DFT results

zinc-blende GaAs, O_As–Se_As, charge +1, spin 1/2, about Cs symmetry, nucleus: Se with 4 Ga at 2.54 to 2.58 Å, part of the defect, 2.58 Å from the atom with the most spin by r2SCAN on HSE06 geometries (remark: this charge is never the stable one; the isotropic part lacks core polarization; in a test radical the isotropic part was over 25% off the all-electron value) -> isotropic ⁷⁷Se hyperfine coupling constant 113 MHz, ⁷⁷Se dipolar hyperfine constant T (A∥ = A_iso + 2T) 22.3 MHz